Formula; Symmetry; Case; Functional; Remark; Result
Al1 Ga1 Sb2; Pmn21, No. 31; (100) facet, thickness t = 17.3 Å; HSEsol+SOC; -; calculated smallest direct gap 1.338 eV
Al2 Co1 Y1; Cmcm, No. 63; (001) facet, thickness t = 10.5 Å; WC; -; calculated energy gap 0.00 eV
Sn2AsTe; R3m; (11-20) surface, 6.1 Å film; DFT (PBEsol); -; γ_surf 0.42 J m⁻²
Ag3 Cu1 Sr4 Zn2; Cm, No. 8; -; DFT (PBEsol); -; formation energy per atom -0.20 eV atom⁻¹
I5 Li1 Na4; Immm, No. 71; -; DFT (PBEsol); -; cell volume per atom 31.4 Å³ per atom
Ge1 Nb3 Si2 Ti3; P-62m, No. 189; -; MACE-MPA-0 (machine-learned potential); -; frequency of the lowest Γ-point optical mode (negative values denote imaginary frequencies) 138.6 1/cm
Ge2 Hf3; P4/mbm, No. 127; Pt_Ge, 1 out of 12; vdW-DF-cx; -; density of states within about 0.4 eV of the Fermi energy 0.712 states/eV per atom
Au1 Ba2 Sr6; Fm-3m, No. 225; -; r2SCAN+D4; -; density of states within about 0.4 eV of the Fermi energy 1.137 states/eV per atom
Na2 O4 U1; Pbam, No. 55; (100) facet, thickness t = 8.5 Å; PBEsol+U+D3(BJ); -; γ_surf 0.88 J m⁻²
Cu6TaVTe8; P-4m2; -; DFT (PBEsol); -; formation energy per atom -0.21 eV atom⁻¹
chalcopyrite CuAlTe2; -; Ge_Te, 12.5% Ge doping; r2SCAN meta-GGA; -; "unit-cell edge length c 11.90 Å; avg. dopant–NN distance (4 neighbors) 2.433 Å; volume change per atom -2.531 %"
CsGeO6I; P312; neutral H interstitial, 27-atom cell; HSE06 hybrid DFT; -; "calculated largest gap near E_F 1.853 eV; calculated energy separation between the highest filled and lowest empty states 1.493 eV; total spin moment m_s of the cell 1 μ_B; maximum spin magnetic moment on a single atom 0.183 μ_B"
Bi1 Br6 Cs1 Sn1; P-31c, No. 163; -; DFT (PBEsol); -; "lattice parameter along the a axis 7.517 Å; unit-cell edge length c 15.73 Å; density 4.056 g/cc; average distance from each atom to its closest neighbor 2.957 Å; average bond length from Br to its 2 closest atoms 2.914 Å"
Co1 La1 Sb2; P4/nmm, No. 129; (100) facet, thickness t = 8.7 Å; WC; -; "density of states within about 0.2 eV of the Fermi energy 0.604 states/eV per atom; electron spin polarization in an energy window around E_F -2.93 %; maximum spin magnetic moment on a single atom 0.792 μ_B"
Ca3As2P; P-62m; La substituting for Ca (site 2 of 2), 1 in 18; DFT (PBEsol); -; density of states within about 0.4 eV of the Fermi energy 0.147 states/eV per atom
TaAu2Cu; P4/mmm; -; r2SCAN+SOC; -; "density of states within about 0.2 eV of the Fermi energy 0.507 states/eV per atom; avg. Fermi velocity v_F 6.546 10⁵ m/s"
N2 Sn1; Pa-3, No. 205; (001) facet, thickness t = 10.2 Å; HSE12s; -; calculated smallest direct gap 1.619 eV
Mg2CeSi2; P4/mmm; Sr substituting for Ce, 25% Sr; DFT (PBEsol); doubtful: the average over energy may be far from the value at the Fermi level itself, and can even change the other way; density of states within about 0.4 eV of the Fermi energy 1.333 states/eV per atom
Cd7S6Se; R3m; Zn substituting for Cd (site 1 of 7), 1 in 21; r2SCANh; -; "calculated largest gap near E_F 1.779 eV; calculated energy separation between the highest filled and lowest empty states 1.779 eV"
IrCo; P-3m1; (10-10) surface, 4.6 Å film; DFT (PBEsol); -; γ_surf 2.66 J m⁻²
Ba1 F6 Sn1 V1; P1, No. 1; -; vdW-DF2; -; maximum spin magnetic moment on a single atom 2.567 μ_B
Al2 Cu2 Pt1 Rh1 Ti2; P-4m2, No. 115; -; vdW-DF-C09; -; density of states within about 0.4 eV of the Fermi energy 0.555 states/eV per atom
C5 N3 V8 W4 Zr4; Fmm2, No. 42; -; MACE-MPA-0 (machine-learned potential); -; formation energy per atom -0.47 eV atom⁻¹
Sc6MoAs2; P-62m; Lu substituting for Sc (12-fold site), 1 in 18; HSE06 hybrid DFT; -; density of states within about 0.4 eV of the Fermi energy 0.416 states/eV per atom